crystal, symmetry, functional, result, measured
Mg4TeSe3, P-6m2, "r²SCAN+rVV10, under hydrostatic pressure", bulk modulus under hydrostatic pressure 63 GPa, -
MnBr2, P-3m1, r²SCAN+U, E_f -1.3 eV per atom, "formation enthalpy -379 kJ/mol, or -1.31 eV/atom (trigonal, 298 K)"
LiBe2FeO4, I2_12_12_1, r²SCAN+U, largest site-resolved magnetic moment 3.74 Bohr magnetons; spontaneous magnetization 0.00 T; min(E_non-FM) − E_FM -11 meV per magnetic atom, -
La3Pd5Si, Imma, r²SCAN, calculated energy gap 0.0 eV, "band gap 0 eV (a metal, no gap)"
diaspore (AlO(OH)), Pnma, DD-r²SCANH, calculated energy gap 9.9 eV, -
CeCo2Ni2Si, Cmmm, r²SCAN, crystal density 8.23 g/cm3; atomisation energy per atom 4.97 eV per atom; density of states at the Fermi level 0.74 per eV per atom, -
Ba2ZnPuO6, Fm-3m, r²SCAN, net magnetic moment μ 0.0 μ_B/atom, -
Ca2CoGaO5, P1, r²SCAN+U, largest site-resolved magnetic moment 2.85 Bohr magnetons; spontaneous magnetization 0.00 T; min(E_non-FM) − E_FM -4 meV per magnetic atom, -